interstitial H near the interface of amorphous Al2O3 on amorphous InGaZn4O7 (1.5 Å into the amorphous Al2O3 from interface 2, bonded to 1 O at charge +1, bonded to 2 Al at charge -1, Fermi level at the VBM of amorphous InGaZn4O7, against H2 molecules) was studied in HSE06 (remark: one site in one model; not checked against measurements), where its E$_f$ (q = 0) equals 2.33 eV and its E$_f$ (q = -1) equals 3.84 eV.

AlCl₃ adsorbed on a bare NiO(100) slab (coverage 0.73 per nm², intact) was studied in RPBE-D3//r2SCAN+rVV10 (remark: not checked against measurements; no Hubbard U), where its adsorption energy with respect to 1/2 Al$_2$Cl$_6$(g) equals -2.01 eV.

orthorhombic TiZn$_{16}$ in Cmcm, No. 63 was studied in rev-vdW-DF2, where its d$_{min}$(Ti-Zn) equals 2.740 Å and its nearest-neighbour Zn-Zn distance equals 2.504 Å.

wurtzite-type ZnO ((0001) growth plane, +3% biaxial strain) was studied in r2SCAN+rVV10, where its V per cation equals 23.99 Å³, its c/a lattice parameter ratio equals 1.511, its mean wurtzite u value equals 0.3970 and its average in-plane stress (positive = tensile, negative = compressive) equals 6.1 GPa.

Within HSE06, an interface-adjacent H interstitial in the Al$_2$O$_3$/GaN(0001) heterostructure (interface 1: amorphous Al$_2$O$_3$ on the (0001) Ga-terminated face of GaN, site 0.6 Å into the Al$_2$O$_3$, bonded to 1 O at q = +1, to 1 Al at q = -1) (remark: one site in one model; one charge is only metastable; its depth differs with its charge; this method missed its lab check) is found to have a (+1/0) charge transition level above the VBM of GaN of 4.89 eV, a thermodynamic transition level (+1/0), energy below the conduction band edge of GaN of -1.68 eV, a +1/0 CTL referenced to the VBM of amorphous Al$_2$O$_3$ of 5.38 eV and a (+1/0) charge transition level below the CBM of amorphous Al$_2$O$_3$ of 0.05 eV.

Within r2SCAN ΔSCF on HSE06 geometries, the mean line of the regular Si atoms inside the amorphous SiO2 in a stack of amorphous Y$_2$O$_3$ film on amorphous SiO$_2$ (remark: one small model of the interface) is found to have a Si 2p peak position (binding energy, amorphous Y$_2$O$_3$ VBM at zero, calibrated to one experimental peak) of 101.85 eV.

the gas-phase dissociation GaF3(thf)⁺ (in loosely held pieces) → GaF2(thf)⁺ + F (thf: tetrahydrofuran) was studied in ωB97M-V//ωB97X-D3(BJ) (remark: not checked against measurements), where its dissociation energy at 0 K equals 2.01 eV.

A vacant La site (Va$_\text{La}$) in hexagonal La$_2$O$_3$ in P$\bar{3}$m1, No. 164 (N↑ − N↓ equivalent to 1 μB at q = 0 and 0 μB at q = -1, higher-lying local minimum at q = -1) was studied in HISS (remark: the same atoms are lower as another defect), where its ΔQ in the one-dimensional configuration coordinate diagram (0/-1) equals 3.68 amu^½ Å and its largest atom displacement on changing charge state, 0/-1 equals 0.25 Å.